Simulation summary

Formula, Space group, Functional, Mean CLTE (100 K) [ppm/K], Mean CLTE (200 K) [ppm/K], Mean CLTE (300 K) [ppm/K], Mean CLTE (400 K) [ppm/K], Mean CLTE (500 K) [ppm/K], Mean CLTE (700 K) [ppm/K]
tetragonal Pt₅Co₃, P4/mmm, r2SCAN, 8.0, 10.4, 11.0, 11.2, 11.3, 11.4